Calculated properties

Mg3Si2, (100) film, about 8 Å thick
functional: DFT (r2SCAN)
mean density of states in a window of roughly ±0.2 eV centred on EF: 0.221 states/eV per atom

monoclinic Y3Au2Ge4 in #12, (001) face, 16.0 Å slab
functional: DFT (r2SCAN)
mean density of states in a window of roughly ±0.2 eV centred on EF: 0.350 states/eV per atom

GeO2, (001)-oriented film, ~10 Å thick
functional: DFT (PBEsol)
a-axis lattice constant: 2.881 Å
cell length b: 13.69 Å
average nearest-neighbour interatomic distance: 1.868 Å
vertical height h between the lowest and highest atoms: 10.90 Å

hexagonal WSi2 in P6222, Pt substituting for Si, 1 in 18
functional: hybrid DFT (HSE06)
calculated ε(lowest unoccupied) − ε(highest occupied): 0.000 eV